Simulation summary

Formula  Symmetry  Case  Theory  Remark  Result
amorphous Si44O66 (SiOₓ, x = 1.5)  -  reaction Si-O + HF → Si-F + H-O of one molecule with one Si-O bond, at one Si–O bond (1.65 Å) chosen for its low-lying transition state, where the attacked Si has 3 O and 1 Si neighbors and the leaving O has 2 Si neighbors and a bond angle of 136°  r2SCAN+rVV10  the glass is a bond-switching model  zero-point contribution to the precursor-state energy (referenced to the gas-phase molecule and pristine glass) 0.07 eV; zero-point contribution to the energy of reaction (referenced to the isolated molecule and pristine glass) 0.10 eV
BN  F-43m  interstitial Al, charge +3  DFT-HSE06  -  dNN(Al–N) 1.73 Å; bond-stretching force constant k between Al and its nearest N neighbor 25.3 eV/Å²; 2nd to 4th shortest Al–N interatomic distance 1.75 Å; k_stretch(Al–N) for the 2nd–4th closest N atoms to Al 22.5 eV/Å²
thermal atomic layer deposition of Rh on Rh(211) using [RhCl(PF3)2]2 and CH3OH  -  doses: 10 Pa for 2 s then 100 Pa for 10 s, with 5 s purges  a mean-field microkinetic model on RPBE//rev-vdW-DF2 (worse than guessing on published processes)  this model missed its lab check; every site acts as a step edge in the model; unlimited, CVD-like growth from an endless supply of gas  net Rh loading per cycle at T = 400 °C 78 atoms/nm²
InAs  -  Bi at the As position (Bi_As), atoms exchanged with reservoirs of the pure elements  rev-vdW-DF2 with HSE06 band edges  not checked against measurements  defect formation energy with EF halfway between the VBM and CBM 0.99 eV; defect charge state q (EF at midgap) 0.00 e
hydrogenated a-SiC containing 42 atom % H (Si40C44H60 supercell)  -  one N2 molecule, bottleneck in one amorphous cell, ringed by 12 Si and 12 C atoms, centred 1.37 Å from the closest atom of the unperturbed matrix, shortest contact d(N–H) = 2.19 Å, at the TS  r2SCAN+rVV10  the glass is a bond-switching model  ω_harm of the guest (highest mode, fixed host) 2430 cm-1; harmonic wavenumber ν̃ of the 2nd highest guest mode in a rigid glass matrix 310 cm-1; 3rd highest harmonic normal-mode frequency of the gas species with the glass network fixed 250 cm-1; rigid-host harmonic frequency ω of guest mode 4 (in descending order of frequency) 210 cm-1; rigid-host harmonic frequency ω of guest mode 5 (in descending order of frequency) 190 cm-1
the gas-phase reaction RuO2 → RuO + O  -  -  CCSD(T)//PBE0-D3(BJ)  not checked against measurements; spin-orbit coupling is treated only roughly; a large T1 diagnostic  bond dissociation enthalpy (BDE) at 298 K 532.2 kJ mol⁻¹
isolated W adatom on a pseudomorphic Ag monolayer on Ru(0001)  -  -  transition-state theory on PBEsol with r2SCAN+rVV10's prefactor  not checked against measurements; the adatom is metastable, as it's lower once it enters or rearranges the surface; the added element's arrangement is assumed; only a scale, as the barrier is under 3 kT  k_hop per path along the easiest direction (T = 25 °C) 3.2e+11 s⁻¹; k_hop per path along the easiest direction (T = 100 °C) 4e+11 s⁻¹; k_hop per path along the easiest direction (T = 250 °C) 5.3e+11 s⁻¹; k_hop per path along the easiest direction (T = 400 °C) 6.1e+11 s⁻¹
amorphous In-Ga-Zn oxide (In:Ga:Zn = 1:3:2)  -  Ga atom (with a share of the trapped electrons; neighbours O at 1.84, 1.89 and 1.91 Å; nearest metal In at 2.70 Å; 1.37 Å from the defect) at an O vacancy holding one H (charge -1; as H on metal; the missing O was bonded to 3 Ga; nearest metals Ga at 1.4 Å, In at 2.1 Å, Zn at 2.4 Å, Ga at 3.3 Å and Ga at 3.4 Å)  r2SCAN ΔSCF  not checked against measurements; a learned potential made the glass; metals trap two of the electrons, and in HSE06 such forms are almost never as stable as charge +1; without the cell's charged background, about 0.2 eV higher per unit of positive charge  Ga 2p core-level shift (CLS) from the mean Ga binding energy in the pristine film -0.62 eV
gaseous tert-butylhydrazine (tBuNHNH2)  -  N atom (bonded to H, N and C), isolated molecule  r2SCAN+rVV10  -  d(N–H) 1.02 Å; length of the N–N bond 1.43 Å; d(N–C) 1.48 Å
amorphous In-Ga-Zn oxide (In:Ga:Zn = 3:1:2)  -  In atom (bonded to 6 O; 3.92 Å from the defect) at an O vacancy (charge 0; the missing O was bonded to 2 In, 1 Ga and 1 Zn; nearest metals In at 1.5 Å, In at 1.7 Å, Ga at 2.3 Å, Zn at 2.9 Å and Ga at 3.4 Å)  LAK on r2SCAN geometries  such values missed their lab check, which had only other elements; a learned potential made the glass; includes a lasting rearrangement of the glass  ¹¹⁵In nuclear quadrupole coupling constant (C_Q) 244 MHz
Al3Sc(111) slab with Al/Sc termination carrying adsorbed Al(CH3CH(CH2)CH3)Br2  -  -  rev-vdW-DF2  -  zero-point energy change on adsorption (ΔZPE) -0.02 eV; net atoms-in-molecules (AIM) charge of the adsorbate -0.86 e; adsorbate-induced work function change, one adsorbate per 1.16 nm² -0.01 eV; highest harmonic wavenumber of the adsorbate 3003 cm-1
loss of one H atom from adsorbed C2H2 to the Al/Ni-terminated NiAl(110) surface, leaving CHC* and H*  -  -  rev-vdW-DF2  -  length of the breaking C-H bond in the transition state 1.53 Å; imaginary frequency of the transition state (magnitude, rigid slab) 817 cm-1; total net Bader charge of the adsorbed species in the TS geometry -1.54 e; ZPE difference between transition state and initial state -0.17 eV
gas-phase dissociative ionization e⁻ + Nb(O)Me → NbO + CH3⁺ + 2 e⁻  -  -  CCSD(T)//ωB97X-D3(BJ)  not checked against measurements; some of this molecule's thresholds have a large triples correction  minimum energy thermochemically required for the reaction at 0 K 12.35 eV
reaction 3 Mo(s) + SiH4(g) → Mo3Si(s) + 2 H2(g)  -  -  RPBE//rev-vdW-DF2  not checked against measurements  electronic energy of reaction -1.24 eV; thermodynamic driving force as ΔG of reaction at 200 °C, each gas at 1 bar -1.74 eV; thermodynamic driving force as ΔG of reaction at 300 °C, each gas at 1 bar -1.83 eV; thermodynamic driving force as ΔG of reaction at 400 °C, each gas at 1 bar -1.93 eV
reaction Al(C2H5)(Cp)* → Al(C2H5)* + (Cp)* on Al-terminated Al3Ti(110)  -  -  harmonic transition-state theory on rev-vdW-DF2  this method missed its lab check on barriers; the saddle has no imaginary mode on a rigid slab  log10 of the rate constant of the forward reaction in s⁻¹ at 200 °C 10.4; log10 of the rate constant of the forward reaction in s⁻¹ at 300 °C 10.8; log10 of the rate constant of the forward reaction in s⁻¹ at 400 °C 11.0; log10 kb (s⁻¹ per site, unit coverages) at 300 °C 9.1
amorphous In-Ga-Zn-O (In:Ga:Zn = 2:1:1)  -  Zn atom (bonded to 4 O; 3.91 Å from the defect) at an O vacancy holding two H (charge +2; as one H on metal and a hydroxyl; the missing O was bonded to 2 In and 2 Zn; nearest metals Zn at 1.9 Å, In at 2.2 Å, In at 2.2 Å, Zn at 2.6 Å and Zn at 3.5 Å)  HSE06 on r2SCAN geometries  such values missed their lab check; a learned potential made the glass; the sign means little, as η is near 1  ⁶⁷Zn C_Q -17.4 MHz
cubic Cu  Fm-3m  Mo_Cu at the unstable stacking fault along the 1/6[11-2] slip path on (111)  PBEsol on r2SCAN geometries  not checked against measurements  ΔE_seg (site adjacent to the fault plane, nearest position, negative = segregation favored) -0.006 eV; segregation energy at the lowest-energy site near the fault (negative = bound) -0.008 eV
gas-phase reaction SiCl(CH3)3 + SiH(NH2)3 → SiH(CH3)3 + SiCl(NH2)3  -  second reactant: a molecular model of a hydride on nitride; surface modeled: silicon nitride  r2SCAN-D4//ωB97X-D3(BJ)  not checked against measurements  molar reaction enthalpy ΔrH at T = 298 K -2.5 kJ mol⁻¹
indium gallium oxide (amorphous, 1 In per 5 Ga)  -  O atom (bonded to 1 In and 2 Ga; 3.47 Å from the defect) at interstitial H (charge +1; as a hydroxyl; nearest metals Ga at 2.3 Å, Ga at 2.4 Å, Ga at 2.5 Å, Ga at 2.8 Å and Ga at 3.4 Å)  HSE06 on r2SCAN geometries  such values missed their lab check; a learned potential made the glass; includes a lasting rearrangement of the glass  electric quadrupole coupling constant C_Q of the O-17 nucleus 4.51 MHz
SiO2 on the (110) surface of Si0.75Ge0.25 constrained in plane to the silicon lattice  -  Si atom (bonded to 3 Si at 2.37 to 2.40 Å and 1 Ge at 2.39 Å; 2.5 Å into the Si0.75Ge0.25 from the interface) in a stack  HSE06 ΔSCF  atoms' shifts narrowly missed their lab check; one small model of the interface; the frozen core made Si's shifts 12% too large in test molecules  Si 2p core-level shift with respect to the mean binding energy in the Si0.75Ge0.25 interior 0.14 eV
ceria (CeO2)  -  Cl interstitial (Cl_i)  r2SCAN with HSE06 band edges  a lower state may be missing; a further charge may be stable  maximum stable charge state 5 e; minimum stable charge state -1 e
substitutional defect Cl_S in an unsupported 2H-MoS2 sheet one monolayer thick  -  -  rev-vdW-DF2  not checked against measurements  formation energy in the neutral charge state with gas-phase Cl2 and α-S as references 1.14 eV
the reaction SiIN(CH3)2* → SiN(CH3)2* + I* on Si-terminated hexagonal MoSi2(10-11)  -  -  harmonic transition-state theory on optB88-vdW//rev-vdW-DF2  the same calculation in rev-vdW-DF2 missed its lab check on barriers; the saddle has no imaginary mode on a rigid slab  log10 of the rate constant of the forward reaction in s⁻¹ at 200 °C 8.5; log10 of the rate constant of the forward reaction in s⁻¹ at 300 °C 9.3; log10 of the rate constant of the forward reaction in s⁻¹ at 400 °C 9.9
aqueous [TaCl2(OH)4]⁻  -  octahedral, singlet  ωB97M-V/SMD//B3LYP-D4 with no outer waters  -  E(HOMO) -9.822 eV; lowest unoccupied MO energy (orbital may be spatially diffuse) 0.700 eV; continuum solvation energy -246.9 kJ mol⁻¹; μ about the COM 3.58 D